First-principles data

When Zr4Zn2O(110) in P4/mmm, #123 is calculated with r²SCAN, the E_vac − E_F is 3.68 eV.
We ran r²SCAN on the (041) surface of AgSn4 in Ccce and found that its E_vac − E_F is 4.17 eV.
We ran r²SCAN on the (001) surface of MoGe2 in Pnma and found that its E_vac − E_F is 4.73 eV.
We ran r²SCAN on BaAu3Cd2(210) in Pnma, #62 and found that its E_vac − E_F is 4.05 eV.
We ran PBEsol on SrLa3Te4(201) in Cmmm, #65 and found that its E_vac − E_F is 2.89 eV.
When Hg8Bi(211) in I4/mmm, #139 is calculated with r2SCAN+rVV10, the E_vac − E_F is 4.25 eV.
When the (100) surface of Mg3Au2Zn in Cmmm is calculated with r²SCAN, the E_vac − E_F is 3.95 eV.
When the (110) surface of K3Pd2O4 in Cmcm is calculated with r²SCAN, the E_vac − E_F is 2.81 eV.
When the (20-1) surface of Nd2RhAg in P21/m is calculated with r²SCAN, the E_vac − E_F is 2.95 eV.
When the (001) surface of NaHf3S6 in C2/m is calculated with r2SCAN+rVV10, the E_vac − E_F is 2.75 eV.
We ran r2SCAN+rVV10 on In2As2Te5(0001) in P-3m1, #164 and found that its E_vac − E_F is 5.14 eV.
When ScNbSi(101) in Pnma, #62 is calculated with r²SCAN, the E_vac − E_F is 3.66 eV.
When the (0001) surface of Mg2IrAl in P63/mmc is calculated with r²SCAN, the E_vac − E_F is 3.13 eV.
We ran r2SCAN+rVV10 on the (310) surface of Hf3Si2 in P4/mbm and found that its E_vac − E_F is 4.01 eV.
When the (123) surface of Ta6Nb5Rh in Immm is calculated with r²SCAN, the E_vac − E_F is 4.59 eV.
We ran r²SCAN on the (0001) surface of HgWN2 in P63/mmc and found that its E_vac − E_F is 4.88 eV.
We ran r²SCAN on Hf4AlP(101) in P4/mcc, #124 and found that its E_vac − E_F is 3.56 eV.
When the (11-1) surface of LaPtAu2 in C2/c is calculated with r²SCAN, the E_vac − E_F is 2.64 eV.
We ran r²SCAN on Ta4GaSi(221) in P4/mcc, #124 and found that its E_vac − E_F is 4.20 eV.
We ran r²SCAN on Th4Ni2C5(111) in Pmmm, #47 (spin-restricted) and found that its E_vac − E_F is 2.72 eV.
When La4MgTi3O12(112) in P-1, #2 is calculated with r²SCAN, the E_vac − E_F is 3.04 eV.
We ran PBEsol on the (111) surface of Ti2ZnIn in P4/mmm and found that its E_vac − E_F is 4.37 eV.
When SrPt5(11-20) in P6/mmm, #191 is calculated with r2SCAN+rVV10, the E_vac − E_F is 4.50 eV.
We ran r²SCAN on the (31-2) surface of Ti5Ru in C2/m and found that its E_vac − E_F is 4.37 eV.
When Ag3Au2Sn(111) in Fddd, #70 is calculated with PBEsol, the E_vac − E_F is 4.51 eV.
When MgCoNi(301) in Imma, #74 is calculated with r²SCAN, the E_vac − E_F is 3.76 eV.
We ran r²SCAN on Sc6S5(10-1) in C2/m, #12 and found that its E_vac − E_F is 2.80 eV.
We ran r²SCAN on NiCu3(211) in Pm-3m, #221 (spin-restricted) and found that its E_vac − E_F is 4.66 eV.
We ran r²SCAN on titanium diantimonide(112) in I4/mcm, #140 and found that its E_vac − E_F is 4.47 eV.
We ran r²SCAN on Hf4O(221) in Cmce, #64 and found that its E_vac − E_F is 3.83 eV.
We ran r²SCAN on TiV6Ge(221) in Pm-3, #200 and found that its E_vac − E_F is 3.83 eV.
We ran r²SCAN on Hf4MoIr3(001) in I4/mmm, #139 and found that its E_vac − E_F is 4.00 eV.